Compound  Symmetry  Method  Result
As3Ba2Ta  Cmcm  r2SCAN+rVV10  mean Bader basin volume (Ba) 28.1 Å³; mean Bader basin volume (Ta) 17.2 Å³; mean Bader basin volume (As) 32.0 Å³
CaCdAsH  R-3m  r²SCAN  mean Bader basin volume (Ca) 14.4 Å³; mean Bader basin volume (Cd) 22.1 Å³; mean Bader basin volume (As) 32.9 Å³; mean Bader basin volume (H) 10.9 Å³
As2BaIr2  C2/c  r²SCAN  mean Bader basin volume (Ba) 26.9 Å³; mean Bader basin volume (Ir) 23.1 Å³; mean Bader basin volume (As) 19.1 Å³
CsI6NaNp  P-31c  r2SCAN+U  mean Bader basin volume (Cs) 41.9 Å³; mean Bader basin volume (Na) 10.3 Å³; mean Bader basin volume (Np) 21.4 Å³; mean Bader basin volume (I) 56.4 Å³
Pd3Y4  R-3m  r²SCAN  mean Bader basin volume (Y) 17.7 Å³; mean Bader basin volume (Pd) 32.4 Å³
Au6In5  Cmmm  r²SCAN  mean Bader basin volume (Au) 23.4 Å³; mean Bader basin volume (In) 18.7 Å³
C26H36N4O8Zn  P-1  r2SCAN+rVV10  mean Bader basin volume (N) 12.6 Å³; mean Bader basin volume (H) 5.3 Å³; mean Bader basin volume (Zn) 9.0 Å³; mean Bader basin volume (C) 9.3 Å³; mean Bader basin volume (O) 17.3 Å³
Cl6KNiSc  P312  r2SCAN+U+rVV10  mean Bader basin volume (K) 21.6 Å³; mean Bader basin volume (Ni) 10.2 Å³; mean Bader basin volume (Sc) 9.6 Å³; mean Bader basin volume (Cl) 31.5 Å³
K3PuSb2Se6  C2/m  r2SCAN+rVV10  mean Bader basin volume (K) 21.5 Å³; mean Bader basin volume (Pu) 22.0 Å³; mean Bader basin volume (Sb) 22.5 Å³; mean Bader basin volume (Se) 36.7 Å³
NaUP3O11  P21/c  r²SCAN  mean Bader basin volume (Na) 9.3 Å³; mean Bader basin volume (U) 14.5 Å³; mean Bader basin volume (P) 2.9 Å³; mean Bader basin volume (O) 17.0 Å³
CaMnCmTiO6  Pc  r2SCAN+U  mean Bader basin volume (Ca) 11.4 Å³; mean Bader basin volume (Mn) 7.6 Å³; mean Bader basin volume (Cm) 16.1 Å³; mean Bader basin volume (Ti) 6.7 Å³; mean Bader basin volume (O) 12.2 Å³
CCo2Ga2Ni4  P4/mmm  r²SCAN  mean Bader basin volume (Co) 10.2 Å³; mean Bader basin volume (Ni) 11.1 Å³; mean Bader basin volume (Ga) 11.7 Å³; mean Bader basin volume (C) 7.3 Å³
ordered Ba0.5Ca0.5Zn  P4/mmm  r²SCAN  mean Bader basin volume (Ba) 31.1 Å³; mean Bader basin volume (Ca) 15.7 Å³; mean Bader basin volume (Zn) 34.3 Å³
RbH5P2O8  C2/c  r²SCAN  mean Bader basin volume (Rb) 28.3 Å³; mean Bader basin volume (H) 1.3 Å³; mean Bader basin volume (P) 2.9 Å³; mean Bader basin volume (O) 18.0 Å³
Nb3C2  P-3m1  r²SCAN  mean Bader basin volume (Nb) 14.0 Å³; mean Bader basin volume (C) 11.4 Å³
CoIrLa8Ni2  P2/m  r²SCAN  mean Bader basin volume (La) 30.4 Å³; mean Bader basin volume (Co) 28.0 Å³; mean Bader basin volume (Ni) 31.0 Å³; mean Bader basin volume (Ir) 37.9 Å³
ordered Mg0.5Hg0.5Se  Cm  r2SCAN+rVV10  mean Bader basin volume (Mg) 6.5 Å³; mean Bader basin volume (Hg) 26.1 Å³; mean Bader basin volume (Se) 33.6 Å³
Ca3Rh2Ga4  C2/m  r²SCAN  mean Bader basin volume (Ca) 14.9 Å³; mean Bader basin volume (Rh) 28.2 Å³; mean Bader basin volume (Ga) 21.9 Å³
Rb3NaPb4  Cmcm  r²SCAN  mean Bader basin volume (Rb) 35.1 Å³; mean Bader basin volume (Na) 11.8 Å³; mean Bader basin volume (Pb) 54.5 Å³
NaLi2CrCl6  C2/c  r2SCAN+U  mean Bader basin volume (Na) 9.0 Å³; mean Bader basin volume (Li) 3.8 Å³; mean Bader basin volume (Cr) 9.2 Å³; mean Bader basin volume (Cl) 32.2 Å³
Cu3In3Se8Si  P-4  r2SCAN+rVV10  mean Bader basin volume (Cu) 15.5 Å³; mean Bader basin volume (In) 20.8 Å³; mean Bader basin volume (Si) 9.1 Å³; mean Bader basin volume (Se) 30.8 Å³
Ni2IrSb  P4/mmm  r²SCAN  mean Bader basin volume (Ni) 10.8 Å³; mean Bader basin volume (Ir) 17.6 Å³; mean Bader basin volume (Sb) 15.3 Å³
CaIn4Sc3  R-3m  r²SCAN  mean Bader basin volume (Ca) 13.9 Å³; mean Bader basin volume (Sc) 14.0 Å³; mean Bader basin volume (In) 33.3 Å³
La3Rh7P2  Cmmm  r²SCAN  mean Bader basin volume (La) 19.2 Å³; mean Bader basin volume (Rh) 18.8 Å³; mean Bader basin volume (P) 13.8 Å³